DFT results

[r2SCAN] trigonal ordered Mg0.5Zn0.5S [P3m1], (0001) in-plane biaxial strain of +1.2%: lattice parameter a = 3.953 Å, unit-cell parameter c = 6.320 Å, density = 2.987 g/cm³, mean nearest-neighbour (NN) spacing = 2.372 Å, smallest first-neighbour distance of zinc = 2.339 Å, d_max from Zn to its first coordination shell = 2.393 Å
[r2SCAN] tetragonal ordered MgSe0.5Te0.5 [I-42d]: lattice parameter a = 6.210 Å, unit-cell parameter c = 12.37 Å, density = 3.554 g/cm³, mean nearest-neighbour (NN) spacing = 2.640 Å, smallest first-neighbour distance of selenium = 2.592 Å, d_max from Se to its first coordination shell = 2.592 Å
[r2SCAN] orthorhombic Sc3TiN4 [Cmmm]: lattice parameter a = 6.262 Å, unit cell dimension b = 8.830 Å, unit-cell parameter c = 3.122 Å, density = 4.593 g/cm³, mean nearest-neighbour (NN) spacing = 2.183 Å
[HSE06] rhombohedral SiO2 [R32], 20 GPa: lattice parameter a = 6.834 Å, unit-cell parameter c = 8.007 Å, density = 2.773 g/cm³, mean nearest-neighbour (NN) spacing = 1.581 Å, smallest first-neighbour distance of oxygen = 1.576 Å, d_max from O to its first coordination shell = 1.589 Å; vs expt.: SiO2 (amorphous, fused quartz glass) at ambient pressure: density 2.2 g/cm³ (293 K)
[r2SCAN] trigonal AuAg4In [P3m1]: lattice parameter a = 3.005 Å, unit-cell parameter c = 14.06 Å, density = 11.22 g/cm³, mean nearest-neighbour (NN) spacing = 2.896 Å
[r2SCAN] CrHfAs2 [P-3m1], -1% biaxial strain in the (0001) plane: lattice parameter a = 3.671 Å, unit-cell parameter c = 6.259 Å, density = 8.646 g/cm³, mean nearest-neighbour (NN) spacing = 2.598 Å, smallest first-neighbour distance of chromium = 2.559 Å, d_max from Cr to its first coordination shell = 2.559 Å
[HSE06] cubic VInF3 [Pm-3m], (111) in-plane biaxial strain of -1%: lattice parameter a = 4.197 Å, density = 5.006 g/cm³, mean nearest-neighbour (NN) spacing = 2.268 Å, smallest first-neighbour distance of fluorine = 2.098 Å, d_max from F to its first coordination shell = 2.098 Å, lattice strain perpendicular to the (111) planes = 1.215 %
[r2SCAN] orthorhombic Ca6Ni3Pd2Rh [Immm] (remark: doubtful: the k-mesh, or the interpolation on it, may be too coarse): lattice parameter a = 4.873 Å, unit cell dimension b = 6.840 Å, unit-cell parameter c = 14.59 Å
[r2SCAN] tetragonal ordered ZrCuGe0.5Si0.5As [P-4m2]: lattice parameter a = 3.680 Å, unit-cell parameter c = 9.691 Å, density = 7.088 g/cm³, mean nearest-neighbour (NN) spacing = 2.596 Å
[r2SCAN] orthorhombic AlVO4 [Cmcm]: lattice parameter a = 5.497 Å, unit cell dimension b = 8.065 Å, unit-cell parameter c = 5.822 Å, density = 3.652 g/cm³, mean nearest-neighbour (NN) spacing = 1.735 Å
[r2SCAN] tetragonal ScAg4 [I4/m]: lattice parameter a = 6.599 Å, unit-cell parameter c = 4.072 Å, density = 8.924 g/cm³, mean nearest-neighbour (NN) spacing = 2.912 Å, mean bond length at the Sc site for 12-fold coordination = 2.928 Å; vs expt.: a = 6.574, c = 4.069 Å (MoNi4 type (D1a), powder)
[r2SCAN] tetragonal Ta2Hf5 [I4/mmm]: lattice parameter a = 3.302 Å, unit-cell parameter c = 27.20 Å, density = 14.04 g/cm³, mean nearest-neighbour (NN) spacing = 2.988 Å